formula & space group & method & enthalpy of formation [eV/atom] \\
\hline
orthorhombic Au2In & Cmcm, No. 63 & hybrid DFT (HSE06) & -0.13 \\